SevenNet-l3i5 (machine-learned potential) gives CuAuSn₈ (space group C222, orthorhombic) ((010)-plane biaxial strain: +1.6%, cell clamped out of plane) an energy relative to the unstrained cell of 3.732 meV/atom and a mean in-plane stress, positive in tension of 1.397 GPa.
CHGNet 0.3.0 (machine-learned potential) gives C15 UAl₂ (uniaxial strain ε = +1% along [001]) an energy relative to the unstrained cell of 0.167 meV/atom and a uniaxial stress, positive in tension of 0.254 GPa.
PET-OMat-S+D3(BJ) (machine-learned potential) gives HgCoC₄N₄Se₄ (space group I4̄, tetragonal) ((001)-plane biaxial strain: +1.6%, cell clamped out of plane) (remark: doubtful: it relaxed to a cell whose proportions differ from the given one's by over 8%) an energy relative to the unstrained cell of 1.278 meV/atom and a mean in-plane stress, positive in tension of 0.559 GPa.
CHGNet 0.3.0 (machine-learned potential) predicts that Co4CuAl5 (space group R-3m) (+2% biaxial strain in the (0001) plane) has an energy relative to the unstrained cell of 7.542 meV/atom and a mean in-plane stress, positive in tension of 4.832 GPa.
PET-MAD-S 1.6+D3(BJ) (machine-learned potential) predicts that ordered BaLaCuSe₁.₅S₁.₅ (space group Pm, monoclinic) ((001)-plane biaxial strain: +4.5%, cell clamped out of plane) has an energy relative to the unstrained cell of 35.68 meV/atom and a mean in-plane stress, positive in tension of 4.134 GPa.
HSE predicts that ordered FrZn₀.₅Cd₀.₅As (space group P6̄m2, hexagonal) ((0001)-plane biaxial strain: +1.5%, cell clamped out of plane) has an energy relative to the unstrained cell of 4.624 meV/atom and a mean in-plane stress, positive in tension of 1.347 GPa.
HSE gives Sr₂Pd₃CuBi₄ (space group P4̄m2, tetragonal) (uniaxial strain ε = -1.6% along [100]) (remark: doubtful) an energy relative to the unstrained cell of 0.116 meV/atom.
GGA-PBEsol predicts that Na₂CaHfTe₄ (space group P2/m, monoclinic) ((010)-plane biaxial strain: +2%, cell clamped out of plane) has an energy relative to the unstrained cell of 5.040 meV/atom and a mean in-plane stress, positive in tension of 1.298 GPa.